ScGa3O6 [P-6m2] by rSCAN -> computed Eg (direct) 2.647 eV
cristobalite-type PNO [I212121], uniaxial strain ∥ [100]: +0.8% by GGA-PBEsol -> computed Eg (direct) 5.552 eV
MgCd2F6 [P-31m], in the MgZn2F6 lattice by rMS-RPBEl -> computed Eg (direct) 4.879 eV
Al4InP3Se3 [Pmm2] by SCAN+rVV10 -> computed Eg (direct) 1.596 eV